Simulation summary

[HSE06] La2AuZn4Al3 in P-4m2, neutral La-on-Al antisite (4-fold site), 30-atom cell: D(E) averaged from about 0.4 eV below to about 0.4 eV above E_F = 0.336 states/eV per atom
[PBEsol] Ti2PBi in P6_3/mmc: D(E) averaged from about 0.4 eV below to about 0.4 eV above E_F = 0.549 states/eV per atom
[LDA] Mo in Im-3m, Si substituting for Mo, 1 in 32: D(E) averaged from about 0.4 eV below to about 0.4 eV above E_F = 0.656 states/eV per atom
[HSE06] Ti5B3Si2 in C2/m: D(E) averaged from about 0.4 eV below to about 0.4 eV above E_F = 0.355 states/eV per atom
[SOGGA] CaPtPdAl2 in P4/nmm, neutral missing aluminum atom (5-fold site), simulation box of 30 atoms: D(E) averaged from about 0.4 eV below to about 0.4 eV above E_F = 0.450 states/eV per atom
[PBEsol] LaAg4Sn in F-43m, neutral tin-on-silver antisite, simulation box of 24 atoms: D(E) averaged from about 0.4 eV below to about 0.4 eV above E_F = 0.500 states/eV per atom
[OFR2] Hf4Cr2CN5 in P-3m1, neutral missing hafnium atom (next to 3 C and 3 N), simulation box of 48 atoms: D(E) averaged from about 0.4 eV below to about 0.4 eV above E_F = 0.261 states/eV per atom, spin polarisation near the Fermi level = -0.01 %, total magnetic moment per cell = 21.11 μB, maximum spin magnetic moment on a single atom = 2.690 μB
[HSE06] AuCu2GeTe4 in I-42m, neutral Ge interstitial, 32-atom cell: D(E) averaged from about 0.4 eV below to about 0.4 eV above E_F = 0.254 states/eV per atom
[TM] Zr6Al2P in P-62m: D(E) averaged from about 0.4 eV below to about 0.4 eV above E_F = 0.998 states/eV per atom
[rVV10] ZrTaS2Te2 in P3m1, substitutional vanadium impurity at the tantalum site, 1-in-4 replacement: D(E) averaged from about 0.4 eV below to about 0.4 eV above E_F = 0.464 states/eV per atom, spin polarisation near the Fermi level = 10.11 %, total magnetic moment per cell = 2.805 μB, maximum spin magnetic moment on a single atom = 1.891 μB
[PBEsol] trigonal BaSi2 in P-3m1, substitutional calcium impurity at the barium site, with 16.7% calcium: D(E) averaged from about 0.4 eV below to about 0.4 eV above E_F = 0.321 states/eV per atom
[HISS] Mg5Ag2Zn in Pbam: D(E) averaged from about 0.4 eV below to about 0.4 eV above E_F = 0.243 states/eV per atom
[LDA] Ti3AuC in Pm-3m, neutral interstitial gold, simulation box of 40 atoms: D(E) averaged from about 0.4 eV below to about 0.4 eV above E_F = 0.788 states/eV per atom
[PBEsol] Th7Te12 in P-6, neutral nitrogen in an interstitial position, simulation box of 38 atoms: D(E) averaged from about 0.4 eV below to about 0.4 eV above E_F = 0.328 states/eV per atom
[PBEsol] Mg2Ir3Zn6 in C2/m, neutral missing iridium atom (next to 1 Ir, 3 Mg and 8 Zn), simulation box of 33 atoms: D(E) averaged from about 0.4 eV below to about 0.4 eV above E_F = 0.375 states/eV per atom
[PBEsol] Hf3VO8 in C2/m, P substituting for O (site 3 of 3), 1 in 32: D(E) averaged from about 0.4 eV below to about 0.4 eV above E_F = 0.257 states/eV per atom, spin polarisation near the Fermi level = 87.40 %, total magnetic moment per cell = 3 μB, maximum spin magnetic moment on a single atom = 0.869 μB